Computed values

When ordered CoNiGe0.5Si0.5 (#99) is calculated with MACE-MPA-0 (machine-learned potential), the K_0 is 175 GPa.

We ran GFN1-xTB (tight binding) on B20 CoSi (#198) (+2% uniaxial strain along [111], other dimensions held) and found that its strain energy E_s is 3.865 meV/atom and its uniaxial stress (tension positive) is 5.165 GPa.

We ran SCAN on AlHf2NbO8 (I-4m2) and found that its onset energy of strong light absorption (abs. coeff. 10/μm) is 4.509 eV, its R at 589 nm is 13.59 %, its refractive index at a wavelength of 589 nm is 2.167, its optical extinction coefficient at a wavelength of 589 nm is 0.000, its refractive index at a wavelength of 193 nm is 2.696 and its optical extinction coefficient at a wavelength of 193 nm is 0.782.

When BaO4 (#15) is calculated with DFT-r2SCAN, the atomic volume is 14.0 Å3/atom.